When the gas-phase reaction B(iPr)Cl2 → BHCl2 + propene is calculated with transition-state theory on r2SCAN-D4//PBE0-D3(BJ) (remark: not checked against measurements), the log10 of the high-pressure-limit rate constant in s⁻¹ at 200 °C is -5.8, the log10 of the high-pressure-limit rate constant in s⁻¹ at 300 °C is -2.6 and the log10 of the high-pressure-limit rate constant in s⁻¹ at 400 °C is -0.3.

When the gas-phase reaction BiH2(NCO) → BiH + HNCO is calculated with transition-state theory on ωB97M(2)//PBE0-D3(BJ) (remark: not checked against measurements; the products need a change of spin), the log10 of the high-pressure-limit rate constant in s⁻¹ at 200 °C is -4.3, the log10 of the high-pressure-limit rate constant in s⁻¹ at 300 °C is -1.2 and the log10 of the high-pressure-limit rate constant in s⁻¹ at 400 °C is 1.0.

We ran transition-state theory on ωB97M-V//PBE0-D3(BJ) on the gas-phase reaction Ca(OEt)2 → Ca(OH)(OEt) + C2H4 (remark: not checked against measurements) and found that its log10 of the high-pressure-limit rate constant in s⁻¹ at 200 °C is -15.7, its log10 of the high-pressure-limit rate constant in s⁻¹ at 300 °C is -10.6 and its log10 of the high-pressure-limit rate constant in s⁻¹ at 400 °C is -7.0.

We ran transition-state theory on ωB97M(2)//PBE0-D3(BJ) on the gas-phase reaction SiF3(NHMe) → SiHF3 + HN=CH2 (remark: not checked against measurements) and found that its log10 of the high-pressure-limit rate constant in s⁻¹ at 200 °C is -25.8, its log10 of the high-pressure-limit rate constant in s⁻¹ at 300 °C is -19.1 and its log10 of the high-pressure-limit rate constant in s⁻¹ at 400 °C is -14.3.

We ran transition-state theory on ωB97M-V//PBE0-D3(BJ) on the gas-phase reaction NiHF → Ni + HF (remark: not checked against measurements) and found that its log10 of the high-pressure-limit rate constant in s⁻¹ at 200 °C is -8.9, its log10 of the high-pressure-limit rate constant in s⁻¹ at 300 °C is -5.0 and its log10 of the high-pressure-limit rate constant in s⁻¹ at 400 °C is -2.3.

When the gas-phase reaction WHF4 → WF3 + HF is calculated with transition-state theory on CCSD(T)//PBE0-D3(BJ) (remark: not checked against measurements; the products need a change of spin), the log10 of the high-pressure-limit rate constant in s⁻¹ at 200 °C is -7.7, the log10 of the high-pressure-limit rate constant in s⁻¹ at 300 °C is -4.0 and the log10 of the high-pressure-limit rate constant in s⁻¹ at 400 °C is -1.4.

We ran transition-state theory on CCSD(T)//PBE0-D3(BJ) on the gas-phase reaction As(OEt)3 → AsH(OEt)2 + MeCHO (remark: not checked against measurements) and found that its log10 of the high-pressure-limit rate constant in s⁻¹ at 200 °C is -11.4, its log10 of the high-pressure-limit rate constant in s⁻¹ at 300 °C is -7.2 and its log10 of the high-pressure-limit rate constant in s⁻¹ at 400 °C is -4.2.

When the gas-phase reaction SrEt2 → SrHEt + C2H4 is calculated with transition-state theory on PBE0-D3(BJ) (remark: not checked against measurements; the saddle lies below the separated products), the log10 of the high-pressure-limit rate constant in s⁻¹ at 200 °C is 3.9, the log10 of the high-pressure-limit rate constant in s⁻¹ at 300 °C is 5.5 and the log10 of the high-pressure-limit rate constant in s⁻¹ at 400 °C is 6.7.